crystal & space group & system & method & electronic permittivity, as AMSET was given it \\
\hline
In4S3 & Pnnm & temperature: 600, bands: hse06, carriers: holes, doping: 19 & perturbation theory (r²SCAN) & 9.9 \\
Al2AuCuTe4 & I-4, No. 82 & temperature: 600, bands: hse06, carriers: electrons, doping: 19 & perturbation theory (r²SCAN) & 9.4 \\
Sn2Sb2Se5 & P-3m1, No. 164 & temperature: 900, bands: hse06, carriers: holes, doping: 19 & perturbation theory (r²SCAN) & 24.8 \\
CdBeSi2P4 & I-4, No. 82 & - & perturbation theory (r²SCAN) & 9.4 \\